First-principles data

compound  space group  system  functional  remark  isotropic ⁹¹Zr hyperfine coupling a [MHz]
monoclinic ZrO2  P21/c  Hf on Zr's site next to interstitial O, charge +1, spin 1/2, about C1 symmetry, nucleus: Zr with 8 O at 2.10 to 2.30 Å, 2.19 Å from the atom with the most spin  r2SCAN on HSE06 geometries  this charge is never the stable one; the isotropic part is numerically unsure by about 3 MHz; the isotropic part lacks core polarization; in a test radical the isotropic part was over 25% off the all-electron value  8.44